Calculated properties

A substitutional Mn impurity at the Ga site in wurtzite GaN (charge +1, spin 3/2, about Cs symmetry, nucleus: Ga with 4 N at 1.93 to 1.95 Å, 3.23 Å from the atom with the most spin, mean of 2 alike) was studied in PBEsol on HSE06 geometries, where its nuclear quadrupole coupling constant (NQCC) of gallium-69 equals 7.26 MHz and its site spin magnetisation (Voronoi-cell integration) equals 0.017 electrons.